Calculated properties

We ran RPBE//rev-vdW-DF2 on acac* + NH₃* → Hacac* + NH₂* on Mo(111) (Hacac: acetylacetone (enol), acac: acetylacetonate) (remark: not checked against measurements) and found that its reaction energy for separately adsorbed reactants and products is 0.52 eV.

We ran RPBE//rev-vdW-DF2 on the reaction Ru(CH2CHCHCH2)(PhEt)* → Ru(PhEt)* + CH2CHCHCH2* on Ru(10-11) (PhEt: ethylbenzene) (remark: this method puts whole depositions too far uphill) and found that its reaction energy for separately adsorbed reactants and products is -0.62 eV.

When the reaction Mo(PhEt)2 → C16H19Mo* + H* (by C-H scission; Mo(PhEt)2 = bis(ethylbenzene)molybdenum) at a full inhibitor layer of ethanol (bound by EtOH → C2H5O* + ½ H2; 6.7 per nm²) on W(110) (clean surface) (1.48 nm² of surface per supercell) is calculated with r2SCAN+rVV10 (remark: not checked against measurements), the reaction energy from the separated reactants to the adsorbed products is 0.67 eV.

When Ir–F bond scission in IrF* to give Ir* and F* on B-modified Ir(211) (16.4 B adatoms per nm²) (slab area 1.09 × 10⁻¹⁴ cm² per cell) is calculated with rev-vdW-DF2 (remark: this method puts whole depositions too far uphill; the surface itself rearranges; an adsorbed state may be short-lived), the reaction energy for separately adsorbed reactants and products is -1.11 eV.

When the reaction Rh(hfac)(CO)2* + O* → Rh(hfac)(CO)* + CO2* on Rh(211) (hfac: hexafluoroacetylacetonate) is calculated with optB88-vdW//rev-vdW-DF2 (remark: this method puts whole depositions too far uphill), the reaction energy for separately adsorbed reactants and products is 0.23 eV.

We ran rev-vdW-DF2//r2SCAN+rVV10 on the reaction O-Hf(NEtMe)3* + NH3 → O-Hf(NH2)(NEtMe)2* + HNEtMe (co-reactant's ligand exchange; following O-H* + Hf(NEtMe)4 → O-Hf(NEtMe)3* + HNEtMe; the grafted Hf is bonded to one O and one OH of the surface) on hydroxylated α-cristobalite SiO₂(101) with 4.9 single silanols per nm² (slab model with a 1.63 nm² lateral cell) (remark: not checked against measurements; other bonds change too) and found that its reaction energy from separated reactants to separated products is -1.60 eV and its energy of the adsorbed products relative to the separated reactants, before desorption is -0.56 eV.

When the reaction H2* + Cl* → HCl* + H* on Mo/Si-terminated tetragonal MoSi2(110) is calculated with RPBE//rev-vdW-DF2 (remark: not checked against measurements), the reaction energy for separately adsorbed reactants and products is 1.30 eV.